Calculated properties

perovskite SrTiO3, (110) film clamped to the lattice of SrNbO3, space group Cc, pseudocubic axes a ≤ b | r2SCAN+rVV10 (remark: not checked against measurements; omits the quantum motion that keeps real SrTiO3 non-polar) | mean polar off-centring of titanium along the a axis 0.083 angstrom | polar displacement parallel to b averaged over titanium sites 0.083 angstrom | mean polar off-centring of titanium along the c axis 0.140 angstrom
anatase TiO2 with 1 Y for Ti and 1 F for O in 8 formula units, lowest arrangement found, stress-free, space group Cm, the ideal anatase cell's axes a ≤ b | LDA (remark: not checked against measurements; functionals give different space groups; includes local shifts around the defects) | mean polar off-centring of titanium along the a axis 0.015 angstrom | polar displacement parallel to b averaged over titanium sites 0.000 angstrom | mean polar off-centring of titanium along the c axis 0.056 angstrom
(Ga, H) co-doped anatase TiO$_2$ (2 Ga_Ti + 2 H_i in 8 f.u.), lowest in energy of the arrangements tried, cell shape and volume relaxed, space group P21, parent anatase cell axes with a ≤ b | r2SCAN+rVV10 (remark: not checked against measurements; includes local shifts around the defects) | mean polar off-centring of titanium along the a axis 0.023 angstrom | polar displacement parallel to b averaged over titanium sites 0.023 angstrom | mean polar off-centring of titanium along the c axis 0.000 angstrom | P$_{ion}$ (formal charges) 1.4 μC cm⁻²
perovskite-type BaTiO$_3$ with 1 Ti and 1 vacancy, both on the Ba sublattice, per 8 formula units, lowest-energy ordering sampled, stress-free Pm structure, pseudocubic axes labeled so that a ≤ b ≤ c | LDA (remark: not checked against measurements; includes local shifts around the defects) | mean polar off-centring of titanium along the a axis 0.000 angstrom | polar displacement parallel to b averaged over titanium sites 0.062 angstrom | mean polar off-centring of titanium along the c axis 0.382 angstrom
TiO$_2$ in the rutile structure with La on 2 of the Ti sites and 1 O site left vacant in 12 formula units, space group P1, lowest-energy configuration sampled, fully relaxed at zero pressure, a ≤ b in the parent rutile frame | LDA (remark: not checked against measurements; the rutile cell is probably only metastable; the rutile cell is partly reconstructed; the rutile cell can't hold a distortion that may lower it; an anion lies between two sites, so this means little; undoped rutile TiO2 comes out much too soft; includes local shifts around the defects) | mean polar off-centring of titanium along the a axis 0.102 angstrom | polar displacement parallel to b averaged over titanium sites 0.144 angstrom | mean polar off-centring of titanium along the c axis 0.067 angstrom
anatase TiO2 with 1 Y for Ti and 1 Sb for Ti in 8 formula units, lowest arrangement found, stress-free, space group P1, the ideal anatase cell's axes a ≤ b | PBEsol (remark: not checked against measurements; functionals disagree on whether it's polar; includes local shifts around the defects) | mean polar off-centring of titanium along the a axis 0.006 angstrom | polar displacement parallel to b averaged over titanium sites 0.017 angstrom | mean polar off-centring of titanium along the c axis 0.065 angstrom
rutile-type TiO$_2$ with 1 Zr substituted for Ti per 8 formula units, (110) film at -2% biaxial strain, space group Imm2, the ideal rutile cell's axes a ≤ b | PBEsol (remark: not checked against measurements; for one orientation of the dopants; undoped rutile TiO2 comes out much too soft; includes local shifts around the defects) | mean polar off-centring of titanium along the a axis 0.021 angstrom | polar displacement parallel to b averaged over titanium sites 0.021 angstrom | mean polar off-centring of titanium along the c axis 0.000 angstrom | P$_{ion}$ (formal charges) 0.9 μC cm⁻²
TiO$_2$ in the rutile structure with Al on 2 of the Ti sites and 1 O site left vacant in 16 formula units, lowest-energy arrangement considered, +1% biaxial epitaxial strain, (101) film, SG P1, axes as in ideal rutile | r2SCAN+rVV10 (remark: not checked against measurements; the rutile cell can't hold a distortion that may lower it; for one orientation of the dopants; undoped rutile TiO2 comes out much too soft; includes local shifts around the defects) | mean polar off-centring of titanium along the a axis 0.029 angstrom | polar displacement parallel to b averaged over titanium sites 0.031 angstrom | mean polar off-centring of titanium along the c axis 0.022 angstrom